DFT results

According to B3LYP-D4/C-PCM with no outer waters, [TaO(HPO4)(OH)3(H2O)]²⁻(aq) (distorted octahedral, singlet, ligand bound by 1 phosphoryl O, protonated at phosphoryl O; ligand, in any protonation state: phosphate) has a Ta–O_phosphoryl distance of 2.053 Å, a Ta–O_oxo distance of 1.781 Å, a min. bond length (Ta-OH) of 1.985 Å, a maximum Ta–O bond length to a hydroxide ligand of 2.066 Å and a Ta–O(water) bond distance of 2.446 Å.